With HSEsol, we obtain for a neutral calcium-on-gold antisite in Au2 Ca1 Ge2 in I4/mmm, No. 139 (calculated in a cell of 25 atoms) an average DOS within approximately ±0.4 eV of the Fermi level of 0.249 states/eV per atom.

With hybrid DFT (HSE06), we obtain for Ge1 Mo3 Si5 (010) in Imm2, No. 44 (14.4 Å thick) an average DOS within approximately ±0.2 eV of the Fermi level of 0.281 states/eV per atom.

Calculations on Mg1 Rh3 Y2 in P3̄m1, No. 164 with PET-OMat-S (machine-learned potential) (remark: without LO-TO splitting) yield a top zone-centre optical mode of 249 cm⁻¹.

With DFT (r2SCAN), we obtain for Ta2Nb5Co6 in R-3m an average DOS within approximately ±0.4 eV of the Fermi level of 1.012 states/eV per atom.

Calculations on Mg1 Sb2 Sn2 (110) in Cmc2₁, No. 36 (9.1 Å thick) with r2SCAN+SOC yield a VBM depth below vacuum of 4.16 eV.

With DFT (r2SCAN), we obtain for Zn substituting for Ga (site 1 of 2) in Sc3GaO6 in R-3 (1 in 4) an a-axis lattice constant of 8.787 Å, a cell length c of 10.24 Å, a mean dopant-site bond length (CN = 6) of 2.018 Å and a relative change in volume per atom of 0.400 %.

Calculations on a neutral vacancy on the tin sublattice in Ge1 O5 Sn1 Sr1 in C2/c, No. 15 (32-atom host supercell, chemical potentials taken from the elemental phases) with DFT (r2SCAN) (remark: doubtful: it includes the strain energy of another functional's geometry) yield a formation enthalpy of 12.11 eV.

With DFT (r2SCAN), we obtain for a neutral silicon-on-germanium antisite (site 5 of 11) in Ge11 Si3 Sn2 in Pm, No. 6 (32-atom host supercell, chemical potentials taken from the elemental phases) a formation enthalpy of 0.13 eV.